Simulation summary

Formula	System	Functional	Remark	Core-level Ir 4f7/2 binding energy (from the Fermi level, calibrated to one measured line) [eV]	Core-level Ir 4f7/2 binding-energy shift (relative to the substrate's own line) [eV]
adsorbate-free Ir(111)	surface Ir atom (bonded to 9 Ir, and to C of the adsorbate; 0.3 Å above the adsorbate-free surface's top heavy atom; one of 2 alike) beside reacted Mo(CO)6 (split into C4MoO4 (on Ir) and 2 × CO (on Ir)), coverage 0.98 per nm²	PBEsol ΔSCF on r2SCAN+rVV10 geometries	its lab check passed, but had no case like this; other products may be lower	60.97	0.16